crystal  symmetry  system  functional  remark  result
monoclinic hafnium(IV) oxide  P2₁/c  Cuᵢ–Zr_Hf pair, charge 0, spin 1/2, about C1 symmetry, nucleus: Zr with 7 O at 2.10 to 2.32 Å and 1 Cu at 2.55 Å, part of the defect and with the most spin  r2SCAN on HSE06 geometries  this charge is never the stable one  site spin magnetisation (Voronoi-cell integration) 0.235 electrons
4H-SiC  P63mc  O on C's site next to Si on C's site, 4H polytype, charge +1, spin 1/2, on the hexagonal site of C and the quasi-cubic site of C, about Cs symmetry, nucleus: Si with 3 C at 1.87 Å, with the most spin  DFT-HSE06  this charge is never the stable one  site spin magnetisation (Voronoi-cell integration) 0.477 electrons; s-orbital spin population in the atom's PAW sphere 0.045 electrons; p-orbital spin population in the atom's PAW sphere 0.194 electrons; d-orbital spin population in the atom's PAW sphere 0.001 electrons